Computed values

Q: What does HSE06 give for a Ge vacancy near the SiO2/strained Si0.75Ge0.25(001) interface (in-plane lattice parameter of Si) (in the Si0.75Ge0.25, 2.1 Å away from interface 1, site bonded to 1 germanium and 3 silicon atoms) (remark: one site in one model; one charge is only metastable; the defect moves or rebonds away from this site; includes a wider rearrangement of the stack; its rebonding leaves an atom further out short of a bond; this method missed its lab check)?
A: The transition level below conduction band of amorphous SiO2 (-1/-2) is 2.61 eV.